Computed values

| Crystal | Symmetry | System | Theory | Remark | Result |
|---|---|---|---|---|---|
| amorphous Ga-Zn oxide (Ga:Zn = 1:1) | - | Zn atom (bonded to 4 O; 3.24 Å from the defect) at interstitial H (charge -1; as a hydroxyl; nearest metals Zn at 2.4 Å, Zn at 2.4 Å, Zn at 2.5 Å, Zn at 2.6 Å and Ga at 2.7 Å) | r2SCAN | not checked against measurements; a learned potential made the glass; metals trap two of the electrons; includes a lasting rearrangement of the glass; without the cell's charged background, about 0.2 eV higher per unit of positive charge; with the core hole its sign may differ | initial-state ΔBE(Zn 1s) vs. the Zn mean in the defect-free film 0.33 eV; Zn 1s BE shift (initial state only, same atom, defective minus pristine) 0.20 eV |
| baddeleyite-type HfO2 | - | sulfur at the oxygen position complexed with fluorine at the oxygen position, charge 0, spin 1/2, on the O site with 3 Hf at a mean 2.08 Å and the O site with 3 Hf at a mean 2.08 Å, about C1 symmetry, nucleus: O with 4 Hf at 2.12 to 2.28 Å, 2.14 Å from the atom with the most spin | r²SCAN on HSE06 geometries | this charge is never the stable one; in a test radical the isotropic part was over 25% off the all-electron value | isotropic ¹⁷O HFCC -4.91 MHz; A_dip(¹⁷O) (A∥ = A_iso + 2A_dip) -6.64 MHz |
| indium gallium oxide (amorphous, 3 In per 1 Ga) | - | In atom (neighbours O at 2.05, 2.08, 2.11, 2.12 and 2.24 Å; nearest metal Ga at 3.15 Å), pristine, quenched model 7 | r2SCAN | not checked against measurements; a learned potential made the glass | initial-state ΔBE(In 1s) vs. the In mean in the defect-free film -0.20 eV |
| grain-boundary diffusion of H along the (11-23)[1-100] symmetric tilt boundary of hcp Ru | - | - | r2SCAN | this method missed its lab check | Q ∥ [1-100] (incl. any defect formation) 0.30 eV; Q ∥ [11-2-2] (incl. any defect formation) 0.52 eV; activation energy in the easiest direction minus the bulk value -0.22 eV; activation energy in the easiest direction minus the bulk value, plus the segregation energy -0.42 eV |
| cubic Y2O3 | Ia-3, cubic | oxygen self-interstitial complexed with zirconium at the yttrium position, charge -1, C1 symmetry, local vibrational mode: the 2nd highest of 3 | r2SCAN | its lab check passed, but had no case like this; may lie within the host's longitudinal optical band | vibrational frequency in the harmonic approximation 635 1/cm; harmonic vibrational frequency with ¹⁸O substituted for ¹⁶O at the defect O atom 631 1/cm; harmonic wavenumber after ¹⁶O → ¹⁸O isotope substitution at an O site 2.50 Å from the defect O atom 631 1/cm |
| F diffusion along the Σ7 (321)[-111] symmetric tilt grain boundary in bcc W | - | - | PBEsol | the same calculation in r2SCAN missed its lab check | segregation energy relative to the most stable site in bulk W (negative = favourable) -3.07 eV |
| amorphous In-Ga-Zn-O (In:Ga:Zn = 1:4:1) | - | O atom (bonded to 3 Ga at 1.86 to 1.88 Å), pristine, quenched model 3 | r2SCAN | such values missed their lab check; a learned potential made the glass | ¹⁷O QCC (C_Q) 5.15 MHz; quadrupolar asymmetry parameter η_Q 0.28 |
| fluorinated β-Ga2O3(010), θ(F) = 11.6 nm⁻² | - | ligand transfer F* + TiCl4 → Cl* + TiFCl3, which hands Cl to a top Ga atom (originally bonded to 3 F and 2 O; already with 2 Cl in place of as many F), lateral cell area of 1.37 nm² | ωB97M-V//r²SCAN+rVV10 | r2SCAN+rVV10 missed its lab check on barriers; no saddle was found; the ligand ends on another atom; the surface is metastable, as it has a lower form | activation energy E_a, referenced to the adsorbed state 0.74 eV |